DFT results

| crystal | space group | system | functional | result |
|---|---|---|---|---|
| magnesium silver bismuth oxide (Mg$_{2}$AgBiO$_{4}$) | Pmc2$_{1}$ | - | GGA-PBEsol | average DOS within approximately ±0.4 eV of the Fermi level 0.275 states/eV per atom |
| Ge1 Si1 Sn1 | Cm | (100) plane strained biaxially by +1.6% | GGA-PBE | average DOS within approximately ±0.4 eV of the Fermi level 0.137 states/eV per atom; E$_{strained}$ − E$_{unstrained}$ 4.212 meV per atom; average in-plane stress (tensile positive) 1.645 GPa |
| Ni$_{4}$PdCuSn$_{2}$ intermetallic | R$\bar{3}$m | - | MACE-MPA-0 (machine-learned potential) | bulk modulus B$_{0}$ 153 GPa |
| defect chalcopyrite CdGa2Te4 | I-4 | +2% biaxial strain in the (100) plane, other dimensions held | GGA-PBEsol | average electron effective mass 0.10 m_0 |